DFT results

According to r2SCAN+rVV10, 237Np Mössbauer spectroscopy of Sc₂In₃NpSe₆ (C2/m) has an isomer shift against NpAl2 (Np) of 20 mm/s.
At the r2SCAN level, Sc3ZrAl8 (P3m1) shows a plasma frequency of 2.99 eV, a rms Fermi velocity of 3.39 ×10⁵ m/s, a resistivity times mean free path of 20.3 ×10⁻¹⁶ Ω m², a lowest plasma frequency of 2.57 eV, a highest plasma frequency of 3.18 eV and a resistivity times mean free path along best axis of 17.3 ×10⁻¹⁶ Ω m².
At the r2SCAN level, NaAgHfCl₆ (P-31c) shows a r2SCAN gap without the coupling of 3.31 eV.
According to r2SCAN, CaAu₃Ge (P4/nmm) has a shear modulus of 20.9 GPa, a Young's modulus of 57.9 GPa, a Poisson ratio of 0.39, a density of 11.1 g/cm³, a hydrostatic bulk modulus of 80.7 GPa and a universal anisotropy index of 0.94.
At the r2SCAN+rVV10 level, (C₄H₆O₄)(CH₄N₂S)₂ (P-1) shows an electrons per atom (filled shells, C 2p) of 2.2, a band centre from the valence band top (filled shells, C 2p) of -6.04 eV, an electrons per atom (filled shells, H 1s) of 0.6, a band centre from the valence band top (filled shells, H 1s) of -6.79 eV, an electrons per atom (filled shells, O 2p) of 4.3 and a band centre from the valence band top (filled shells, O 2p) of -4.73 eV.
According to r2SCAN, MgWNi6 (P4/mmm) has a resistivity times mean free path along worst axis of 46.1 ×10⁻¹⁶ Ω m².
According to r2SCAN shifted to the HSE06 gap, Ce2US6 (Immm) has a refractive index at 589 nm (along a) of 3.08, a refractive index at 589 nm (along b) of 2.64 and a refractive index at 589 nm (along c) of 2.75.
At the r2SCAN+rVV10 level, WTeSe (P-6m2) shows an electrons per atom (filled shells, Se 4p) of 4.3 and a band centre from the valence band top (filled shells, Se 4p) of -4.02 eV.
According to r2SCAN, 99Ru Mössbauer spectroscopy of Ru₃Be₁₇ (Im-3) has an isomer shift against Ru metal (Ru) of -0.20 mm/s, a quadrupole coupling (Ru) of -0.51 mm/s, a field gradient Vzz (Ru) of -6.59 ×10²¹ V/m² and a field gradient's asymmetry (Ru) of 0.87.
At the r2SCAN level, La2Ru2Ga (Cmce) shows a unscreened plasma energy of free electrons of 2.97 eV, a least unscreened plasma energy over polarisations of 2.75 eV, a lowest plasmon of 11.33 eV, a sunlight absorbed by an opaque piece of 44 %, a daylight through a 10 nm film of 18 % and a width of hyperbolic range of 0.00 eV.
According to r2SCAN, Zr₃TaSi₂ (Fmm2) has a field gradient Vzz (Ta) of -4.71 ×10²¹ V/m², a field gradient's asymmetry (Ta) of 0.58, a quadrupole coupling size (Ta) of 361 MHz, a highest NQR line (Ta) of 74.7 MHz, a field gradient Vzz (Si) of 4.46 ×10²¹ V/m² and a field gradient's asymmetry (Si) of 0.01.
At the r2SCAN+U level, Y₂Mn₃Sb₃O₁₄ (C2/m) shows a hole mass (at 3° from c) of 2.3 m_e, a hole mass (at 3° from the normal to the bc plane) of 4.8 m_e and a hole mass (along b) of 7.0 m_e.